Task: estimate the HSE06@PBE result for a nitrogen-for-oxygen substitution in α-lithium gallate (substituted fraction x = 1/14).
Answer: calculated largest spacing between adjacent energy levels near the Fermi level 2.796 eV, calculated electronic gap between occupied and empty levels 2.097 eV, net spin magnetization integrated over the cell 1 Bohr magnetons and highest spin magnetic moment among all atomic sites 0.249 Bohr magnetons
Experimentally, undoped LiGaO2 (Pna21) has a band gap of 5.2 eV.